Computed values

4H-silicon carbide, arsenic–vacancy defect pair (As_Si–V_C), 4H polytype, charge 0, spin 1/2, on the hexagonal site of Si and the quasi-cubic site of C, about Cs symmetry, nucleus: C with 4 Si at 1.87 to 1.90 Å, 1.88 Å from the atom with the most spin, mean of 2 alike by HSE06 => smallest-magnitude principal component of the carbon-13 HFC tensor 23.3 MHz, intermediate-magnitude principal value of the ¹³C hyperfine tensor 23.7 MHz, largest-magnitude principal value of the ¹³C hyperfine tensor 34.0 MHz, core-polarization correction to the ¹³C Fermi-contact hyperfine coupling -2.76 MHz